LiWO3 (01-12) surface [R3c] by r2SCAN meta-GGA (remark: on the O side of (01−12), nearest to W) => r2SCAN dissociative adsorption energy of NH3 (adjacent fragments) -2.04 eV
ThAu2InAl [P4/nmm], (112) surface by r2SCAN meta-GGA (remark: on (112), N next to Th, H to Al, Au and Th) => r2SCAN dissociative adsorption energy of NH3 (adjacent fragments) -1.13 eV